DFT results

| formula | space group | system | theory | result |
|---|---|---|---|---|
| manganese iron antimonide (MnFeSb) | P-62m | constrained to the MnFeAs lattice | r2SCAN | mean distance to the nearest neighbour 2.438 Å; mean distance from the Sb site to its 9 nearest neighbours 2.482 Å |
| WSiC2 | P63mc | - | revPBE | calculated band gap 0.00 eV |
| ordered Cd0.2Hg0.8Te | I-4m2 | - | PBEsol | formation energy -0.14 eV/atom |
| In3Ga2AlP6 | C2 | - | PBEsol | calculated band gap 1.17 eV |